Computed values

[DFT (PBEsol)] Al3Ti10Sb3 (space group P-62m), neutral Sb-on-Al antisite defect (Sb_Al), 32-atom cell, from the pure elements: defect formation energy = -0.69 eV
[hybrid DFT (HSE06)] Ti8C3N5 (space group P-1), neutral N-on-C antisite defect (N_C) (site 2 of 2), 32-atom cell, from the pure elements (remark: doubtful: it includes the strain energy of another functional's geometry): defect formation energy = -1.38 eV
[PET-MAD-S 1.6 (machine-learned potential)] BiSnAg (space group F-43m), neutral interstitial Sn (Sn_i), 24-atom cell, from the pure elements: defect formation energy = 1.15 eV
[DFT (PBEsol)] CaC6 (space group P63/mmc), neutral C vacancy, 42-atom cell, Ca-rich: defect formation energy = 3.85 eV
[MACE-MPA-0 (machine-learned potential)] ordered Mg0.4Hg0.4Zn0.2S (space group Cm), neutral vacant S site (Va_S) (next to 1 Hg, 1 Mg and 2 Zn), 30-atom cell, from the pure elements: defect formation energy = 2.22 eV
[hybrid DFT (HSE06)] ZrRu2Sn (space group P4/mmm), neutral O interstitial, 32-atom cell, from the pure elements (remark: doubtful: it includes the strain energy of another functional's geometry): defect formation energy = -0.70 eV
[vdW-DF-cx] Au6Mg (space group P4/mmm), neutral vacant Au site (Va_Au) (8-fold site), 28-atom cell, Mg-rich (remark: doubtful: it includes the strain energy of another functional's geometry): defect formation energy = 1.02 eV
[hybrid DFT (HSE06)] Zr6C3O2 (space group C2/m), neutral vacant O site (Va_O), 33-atom cell, from the pure elements (remark: doubtful: it includes the strain energy of another functional's geometry): defect formation energy = 5.33 eV
[DFT (LDA)] TaTiAlO6 (space group P42nm), neutral Ta-on-Al antisite defect (Ta_Al), 36-atom cell, from the pure elements (remark: doubtful: it includes the strain energy of another functional's geometry): defect formation energy = 1.38 eV
[r²SCAN+D4] ordered Ga0.25Al0.75N (space group Cc), neutral vacant Al site (Va_Al) (site 2 of 3), 32-atom cell, from the pure elements: defect formation energy = 9.30 eV
[DFT (r2SCAN)] YB2C2 (space group P4/mbm), neutral B interstitial, 40-atom cell, from the pure elements: defect formation energy = 2.47 eV
[hybrid DFT (HSE06)] AgIrMo5Ti (space group Pmm2), neutral vacant Mo site (Va_Mo) (site 1 of 3), 32-atom cell, from the pure elements (remark: doubtful: it includes the strain energy of another functional's geometry): defect formation energy = 2.21 eV
[DFT (r2SCAN)] AgCu2SbS4 (space group I-42m), neutral Cu interstitial, 32-atom cell, from the pure elements: defect formation energy = 1.01 eV
[WC] AlCrLa3S7 (space group P63), neutral O at an interstitial site (O_i), 24-atom cell, from the pure elements (remark: doubtful: it includes the strain energy of another functional's geometry): defect formation energy = -1.00 eV
[DFT (PBEsol)] MoTiZr3C5 (space group Cm), neutral Ti-on-Zr antisite defect (Ti_Zr) (site 3 of 3), 30-atom cell, from the pure elements: defect formation energy = 0.19 eV
[PET-OMat-S (machine-learned potential)] MoTa5N6 (space group P-6), neutral vacant Ta site (Va_Ta) (site 1 of 4), 36-atom cell, from the pure elements: defect formation energy = 3.14 eV
[PET-OMAD-S (machine-learned potential)] BaRh2Si9 (space group P-1), neutral H interstitial, 48-atom cell, from the pure elements: defect formation energy = 0.51 eV
[DFT (r2SCAN)] ordered Ta0.5Nb0.5MoC (space group P3m1), neutral B at an interstitial site (B_i), 24-atom cell, from the pure elements: defect formation energy = 0.33 eV
[rVV10] Al3Ga4Ag (space group P-1), neutral vacant Al site (Va_Al) (10-fold site), 32-atom cell, from the pure elements (remark: doubtful: it includes the strain energy of another functional's geometry): defect formation energy = -0.22 eV
[PET-MAD-S 1.6 (machine-learned potential)] ordered In0.125Ga0.25Al0.625N (space group Pmm2), neutral Ga-on-Al antisite defect (Ga_Al) (site 4 of 4), 32-atom cell, from the pure elements: defect formation energy = 2.53 eV
[DFT (r2SCAN)] AmRbCO5 (space group P63/mmc), neutral vacant O site (Va_O) (4-fold site), 48-atom cell, from the pure elements (remark: doubtful: it includes the strain energy of another functional's geometry): defect formation energy = 2.52 eV
[DFT (PBEsol)] Mo2VNb (space group Fm-3m), neutral vanadium-on-Nb antisite defect, 32-atom cell, from the pure elements: defect formation energy = 0.01 eV
[DFT (PBEsol)] UIrSn (space group P-62m), neutral Ir-on-U antisite, 27-atom cell, from the pure elements: defect formation energy = 1.17 eV
[DFT (LDA)] ordered Cd0.125Hg0.5Zn0.375Te (space group Cmm2), neutral Zn-on-Hg antisite defect (Zn_Hg) (site 1 of 3), 32-atom cell, from the pure elements (remark: doubtful: it includes the strain energy of another functional's geometry): defect formation energy = -0.12 eV
[MACE-MPA-0 (machine-learned potential)] Zn3PtLa4 (space group P4/mmm), neutral vacant Pt site (Va_Pt), 32-atom cell, from the pure elements: defect formation energy = 2.35 eV
[hybrid DFT (HSE06)] Sn3Ge3Si (space group P1), neutral vacant Si site (Va_Si) (site 1 of 2), 42-atom cell, from the pure elements (remark: doubtful: it includes the strain energy of another functional's geometry): defect formation energy = 1.84 eV
[BLYP] IrTaSi (space group Pnma), neutral C at an interstitial site (C_i), 24-atom cell, from the pure elements (remark: doubtful: it includes the strain energy of another functional's geometry): defect formation energy = 2.45 eV
[DFT (r2SCAN)] CuAgCo (space group C2/m), neutral vacant Co site (Va_Co), 36-atom cell, from the pure elements: defect formation energy = 0.74 eV
[rVV10] Sb2SeTe2 (space group P21/m), neutral Sb vacancy (next to 1 Se and 5 Te), 40-atom cell, from the pure elements (remark: doubtful): defect formation energy = 1.34 eV
[optB88-vdW] MgZn3SSe3 (space group Cm), neutral Mg vacancy, 32-atom cell, from the pure elements (remark: doubtful: it includes the strain energy of another functional's geometry): defect formation energy = 4.84 eV
[DFT (r2SCAN)] ZnNiPt2 (space group P4/mmm), neutral H at an interstitial site (H_i), 32-atom cell, from the pure elements (remark: doubtful: the cells may be in different spin or electronic states, so their differences needn't come from the stated change): defect formation energy = -0.29 eV
[AM05] Cr4SnSe8 (space group R-3m), neutral Se vacancy (site 2 of 2), 26-atom cell, from the pure elements (remark: doubtful: it includes the strain energy of another functional's geometry): defect formation energy = 1.56 eV